{"compound": "rhombohedral InGa4P5", "space_group": "R3m", "method": "MACE-MPA-0 (machine-learned potential)", "lowest optical phonon at the zone centre (negative if imaginary) [cm⁻¹]": 48.65}
{"compound": "hexagonal BP (boron phosphide)", "space_group": "P63/mmc", "method": "rev-vdW-DF2", "lowest optical phonon at the zone centre (negative if imaginary) [cm⁻¹]": 45.82}
{"compound": "orthorhombic MgZr2O5", "space_group": "Cmcm", "method": "DFT (PBEsol)", "lowest optical phonon at the zone centre (negative if imaginary) [cm⁻¹]": 82.09}
{"compound": "rhombohedral Ga5P2As2Sb", "space_group": "R3m", "method": "DFT (PBE)", "lowest optical phonon at the zone centre (negative if imaginary) [cm⁻¹]": 36.98}
{"compound": "orthorhombic Mo2AsP", "space_group": "Pmn21", "method": "SevenNet-0 (machine-learned potential)", "lowest optical phonon at the zone centre (negative if imaginary) [cm⁻¹]": 82.64}
{"compound": "tetragonal TiNbO4", "space_group": "P-421m", "method": "MACE-MPA-0 (machine-learned potential)", "lowest optical phonon at the zone centre (negative if imaginary) [cm⁻¹]": 89.54}
{"compound": "orthorhombic In3Al2As2Sb3", "space_group": "Imm2", "method": "DFT (PBE)", "lowest optical phonon at the zone centre (negative if imaginary) [cm⁻¹]": 34.21}
{"compound": "orthorhombic VWCo2Si2", "space_group": "Pmc21", "method": "DFT (PBEsol)", "lowest optical phonon at the zone centre (negative if imaginary) [cm⁻¹]": 121.1}
{"compound": "orthorhombic Ga3PAsSb", "space_group": "Imm2", "method": "PET-OMat-S+D3(BJ) (machine-learned potential)", "lowest optical phonon at the zone centre (negative if imaginary) [cm⁻¹]": 57.17}
{"compound": "Pd2Ni3", "space_group": "C2/m", "method": "PET-OMat-S (machine-learned potential)", "lowest optical phonon at the zone centre (negative if imaginary) [cm⁻¹]": 104.5}
{"compound": "TaNbAsP", "space_group": "Imm2", "method": "PET-OMAD-S (machine-learned potential)", "lowest optical phonon at the zone centre (negative if imaginary) [cm⁻¹]": 131.1}
{"compound": "trigonal Sn2GeSe6", "space_group": "P-31m", "method": "PBE+D3(BJ)", "lowest optical phonon at the zone centre (negative if imaginary) [cm⁻¹]": 48.94}